Computed values

crystal	symmetry	method	remark	mixing energy relative to CsAgHgSe2 and CsAgZnSe2 in the I-4m2 structure [meV per atom]
orthorhombic Cs2Ag2ZnHgSe4	C222, no. 21	PET-MAD-S 1.6 (machine-learned potential)	doubtful: the cell and its end members may not have kept one structure	-15.13